Formula & Space group & System & Theory & Remark & Result \\
\hline
α-nickel molybdate & - & Ta substitutional on Mo (site 1 of 2), 1/4 substitution & SCAN+rVV10 & - & total spin moment per cell 7 μ_B; largest local magnetic moment (spin contribution) 1.640 μ_B \\
Ta$_2$Nb$_3$VN$_6$ & No. 187 & - & HISS & - & density of states within about 0.4 eV of the Fermi energy 0.156 states/eV per atom \\
TiNi2Ga & P4/mmm & neutral Ni-on-Ti antisite, 32-atom cell, from the pure elements & vdW-DF2 & doubtful: it includes the strain energy of another functional's geometry & defect formation enthalpy ΔH$_f$ -0.03 eV \\
nickel carbide & No. 182 & neutral antisite C on the Ni sublattice, supercell of 24 atoms & PBEsol & - & density of states within about 0.4 eV of the Fermi energy 0.691 states/eV per atom \\